trigonal SiGe (P3m1), V_Ge (q = 0) defect (site 1 of 3), under +1.5% of biaxial strain in the (0001) plane ({111} on the underlying cubic axes), 24-atom cell, Ge-rich
functional: GGA-PBEsol
formation energy E_f: 3.14 eV

SnGeSSe (R3m), neutral Sn vacancy, 28-atom cell, from the pure elements
functional: GGA-PBE
remark: doubtful: it includes the strain energy of another functional's geometry
formation energy E_f: 0.81 eV

GaAl5As2P4 (Cm), Te substituting for P (site 2 of 4), 1 in 12
functional: LDA
DOS near E_F (about ±0.4 eV): 0.221 states/eV per atom

Li2SiGeO5 (Cc)
functional: AM05
remark: doubtful: it includes the strain energy of another functional's geometry
mixing enthalpy with respect to Ccc2 Li2Si2O5 and Ccc2 Li2Ge2O5: 4.432 meV atom⁻¹

tetragonal Ta4N5(001) (I4/m), 8.6 Å film
functional: GGA-PBE
surface energy per unit area: 1.48 J/m^2

monoclinic LiCa4GaAs4 (Cm)
functional: HSE06@PBE
theoretical band gap E_g: 0.80 eV

YSc2InN4 (I-4m2)
functional: PET-OMAD-S (machine-learned potential)
formation enthalpy: -1.41 eV atom⁻¹

hexagonal TiPdGe (P-62m)
functional: SevenNet-0 (machine-learned potential)
formation enthalpy: -0.73 eV atom⁻¹

trigonal LaAgZnAs2(11-20) (P3m1), 4.3 Å film
functional: PBE+D3(BJ)
CBM depth below vacuum: 2.88 eV

tetragonal LiBeAs(100) (P4/nmm), 11.3 Å film
functional: r2SCAN+D3(BJ)
remark: doubtful: it includes the strain energy of another functional's geometry
surface energy per unit area: 0.85 J/m^2

GeSnSi2O8 (P2/m)
functional: GGA-PBEsol
effective mass of electrons: 0.30 m_e

orthorhombic FeB (iron monoboride) (Pnma), (001) face, 4.0 Å film
functional: GGA-PBEsol
nearest-neighbor distance averaged over all atoms: 1.861 Å
film thickness t from the outermost nuclear positions: 2.857 Å
shortest interatomic distance d_min: 1.676 Å

tetragonal FeCoPt2 (P4mm)
functional: GGA-PBEsol
lattice constant a: 2.684 Å
c: 7.281 Å
ρ: 15.99 g cm⁻³
nearest-neighbor distance averaged over all atoms: 2.542 Å
average distance d_avg from Pt to the 12 nearest atoms: 2.710 Å

rhombohedral Sb3As5 (R3m)
functional: GGA-PBE
atomic volume: 26.0 Å3/atom

monoclinic Co2Os (C2/c)
functional: GGA-PBE
DOS near E_F (about ±0.4 eV): 1.218 states/eV per atom

trigonal HfZrTaSe6 (P312)
functional: rev-vdW-DF2
remark: doubtful: it includes the strain energy of another functional's geometry
formation enthalpy: -1.15 eV atom⁻¹

tetragonal WP (tungsten monophosphide) (I41md), V_P (q = 0) defect, 36-atom cell, W-rich
functional: PET-MAD-S 1.6 (machine-learned potential)
formation energy E_f: 1.45 eV

orthorhombic In4GaAs5 (Imm2)
functional: MACE-MPA-0+D3(BJ) (machine-learned potential)
atomic volume: 27.6 Å3/atom

trigonal Cu2GaAlO4(10-10) (P-3m1), 10.1 Å film
functional: GGA-PBEsol
CBM depth below vacuum: 4.07 eV

cubic Ti3Sb
functional: optB88-vdW
DOS near E_F (about ±0.4 eV): 1.527 states/eV per atom

tetragonal ZrO2 (zirconium(IV) oxide) (P42/nmc), (100) face, 3.6 Å film
functional: HSE06@PBE
ionisation energy: 7.44 eV

trigonal Ge13Si3 (P3m1), As_Ge defect (site 1 of 13), 7.69% As
functional: GGA-PBEsol
lattice constant a: 4.011 Å
c: 25.88 Å
mean dopant–neighbour distance over the 4 closest atoms: 2.450 Å
relative change in volume per atom: 0.835 %

monoclinic Fe2SSe (P21/m)
functional: r2SCAN+rVV10
remark: doubtful
theoretical band gap E_g: 0.00 eV

rhombohedral In3AlO6 (R3), Hg_In defect (site 3 of 3), 1 in 12
functional: BLYP
total spin magnetic moment of the cell: 0.999 μ_B
maximum site-projected spin moment: 0.116 μ_B